Calculated properties

Formula; Space group; Method; Result
EuGe(BO3)2; R-3; r²SCAN; formation energy per atom -2.6 eV/atom
Ra4PbO5; I4; r²SCAN; "formation energy relative to the convex hull 32 meV atom⁻¹; E_coh per atom 4.57 eV/atom; density 8.84 g/cc; formation energy with SOC -2.259 eV/atom"
Na3Eu2(BO3)3; Amm2; r²SCAN; formation energy per atom -2.7 eV/atom
C30H30Er2N2O16; P-1; r2SCAN+rVV10; "shear modulus G 10.1 GPa; Young's modulus (Y) 26.4 GPa; Poisson ratio (ν) 0.31; density 2.17 g/cc; inverse volume compressibility 18.4 GPa; universal anisotropy factor A_U 9.4"
Hf2MnPt9; P4/mmm; r²SCAN; formation energy per atom -0.9 eV/atom
Cu3Sn; P63/mmc; r²SCAN; "absorptive part of the interband relative permittivity at 0.5 eV 75; absorptive part of the interband relative permittivity at 0.75 eV 26; absorptive part of the interband relative permittivity at 1 eV 11; absorptive part of the interband relative permittivity at 1.25 eV 5.5; absorptive part of the interband relative permittivity at 1.5 eV 6.9; absorptive part of the interband relative permittivity at 2 eV 26"
Sr5Au2In; I4/mcm; r²SCAN; "absorptive part of the interband relative permittivity at 0.5 eV 61; absorptive part of the interband relative permittivity at 0.75 eV 36; absorptive part of the interband relative permittivity at 1 eV 29; absorptive part of the interband relative permittivity at 1.25 eV 21; absorptive part of the interband relative permittivity at 1.5 eV 16; absorptive part of the interband relative permittivity at 2 eV 12"
NiRe2O8 (nickel perrhenate); C2/m; r2SCAN+U+rVV10; "in-plane electron effective mass 3.2 m_e; electron DOS mass m_de 5.7 m_e; N_c at 300 K 3.4e+20 cm⁻³; energy of the next same-spin conduction band above the lowest conduction band 0.23 eV; opposite-spin CB edge relative to the overall CB minimum 0.16 eV; m_h* 3.1 m_e"
Ca3Au2Ge3; Cmcm; r²SCAN; formation energy per atom -0.8 eV/atom
SrHgGeS4; Ama2; r2SCAN+rVV10; conduction-band effective mass 0.78 m_e
C8H24Br3N4O4Pd; C2; r2SCAN+rVV10; "C11 37.8 GPa; C12 9.2 GPa; C13 11.9 GPa; C22 56.3 GPa; C23 14.0 GPa; C33 29.4 GPa"
Ca2W2N5; C2/m; r²SCAN; DOS(E_F) 0.15 per eV per atom
Ca2PdCu3Ge4; P-4m2; r²SCAN; "intraband plasma frequency 5.55 eV; v_F,rms 7.19 ×10⁵ m/s; product of resistivity and mean free path 12.2 ×10⁻¹⁶ Ω m²; lowest plasma frequency ω_p 4.25 eV; largest principal value of ω_p 6.09 eV; product of resistivity and electron mean free path along the most favourable axis 10.1 ×10⁻¹⁶ Ω m²"
RuPd2In3; P4/mmm; r²SCAN; "energy width ΔE of the hyperbolic window 0.00 eV; mean ε2 over 800–2500 nm (interband only, no Drude term) 24"
MgTiPtCu; F-43m; r²SCAN; "real part of the dielectric constant at a wavelength of 633 nm -2.8; imaginary permittivity ε″ at 633 nm 18"
PbSe; Pm-3m; r2SCAN+rVV10; "bare Drude plasma energy 2.81 eV; first (lowest) plasmon energy 0.69 eV; transparency window width above the plasmon energy 0.00 eV; opaque-surface solar absorptance α_sol 57 %; luminous transmittance T_lum for a 10 nm thin film 20 %; mean ε2 over 800–2500 nm (interband only, no Drude term) 3.7"